First-principles data

ZrSeS in P3m1 | a calculation of masses (PBEsol's bands fitted to HSE06's, with spin-orbit coupling) | assured HSE06 electron DOS effective mass: 2.01 m₀
MgGe2As2S2 in No. 166 | a calculation of masses (PBEsol's bands fitted to HSE06's, without spin-orbit coupling) | assured HSE06 electron DOS effective mass: 1.26 m₀ | limited electron m*_DOS (HSE06): 1.26 m₀